Formula	Symmetry	System	Theory	Remark	Result
diamond cubic Si	Fd-3m	Zn on Si's site next to Zn on Si's site, in its lowest form at each charge	HSE	-	transition level above the valence band top at a hydrostatic volume change of -1.5% (-1/-2) 0.586 eV; transition level above the valence band top at a hydrostatic volume change of +1.5% (-1/-2) 0.577 eV; transition level above the valence band top at -2% biaxial strain in the (001) plane in the most favourable orientation (-1/-2) 0.557 eV; transition level above the valence band top at +2% biaxial strain in the (001) plane in the most favourable orientation (-1/-2) 0.445 eV; transition level above the valence band top at -1% strain under uniaxial stress along [110] in the most favourable orientation (-1/-2) 0.519 eV; transition level above the valence band top at +1% strain under uniaxial stress along [110] in the most favourable orientation (-1/-2) 0.573 eV
bare AlN(10-10)	-	gain peak (mostly the antisymmetric N-C stretch of CH3 bonded to N) in the infrared difference spectrum (after less before, reacting groups only, field normal to the surface, 20 cm-1 line width) of the step Hf(NMe2)4 → Hf(NMe2)3* + NMe2*, 0.9 nm² cell	r²SCAN+rVV10	not checked against measurements; the product may have lower forms	infrared intensity gained (per cell, as that of one line of the same height) 14 km/mol
bare Au(111)	-	ordered monolayer of the sulfonic acid C10H5F17O3S (R-SO3H → RSO3* + ½ H2, R = 1H,1H,2H,2H-perfluorodecyl)	optB88-vdW on rev-vdW-DF2 geometries	this kind of calculation missed its lab check; without the herringbone reconstruction	packing density with the lowest energy per molecule (out of 2.29, 2.75 and 3.43) 3.43 molecules/nm²
MoP (molybdenum phosphide)	P-6m2, no. 187	solute Rh atoms, rich limits set by the pure elements or spontaneous vacancies, ignoring other compounds	r²SCAN	not checked against measurements	equilibrium activation energy of diffusion as an interstitial, from its most stable site (Mo-rich) 5.37 eV; equilibrium activation energy of diffusion as an interstitial, from its most stable site (P-rich) 6.78 eV